First-principles data

We ran AM05 on dicobalt boride in C2/m (remark: doubtful: it includes the strain energy of another functional's geometry) and found that its formation energy is -0.3 eV per atom. When chromium diarsenide in P-6m2 is calculated with RPA@r²SCAN, the formation energy is -0.1 eV per atom. We ran rSCAN on AlGa3AsSb3 in Pmm2 (remark: doubtful: it includes the strain energy of another functional's geometry) and found that its formation energy is -0.3 eV per atom. When MgSiSe3 in R-3 is calculated with PBEsol+SOC, the formation energy is -0.6 eV per atom.